Calculated properties

HSE06 (partly with r2SCAN force constants) + T-matrix and Boltzmann transport predicts that V_C in 4H-SiC (1×10²⁰ cm⁻³ defects of charge +2 on quasi-cubic C sites of the 4H lattice, ignoring scattering by free carriers) (remark: the same calculation in r2SCAN missed its lab check on dopants that give free carriers; the defect's scattering is probably a little low; from a small supercell, whose images affect the defect strongly; a lower structure may have been missed; this charge state may not be the stable one) has a κ_L (⊥ c, 300 K) of 199 W/(m·K) and a c-axis lattice thermal conductivity κ_L at 300 K of 176 W/(m·K).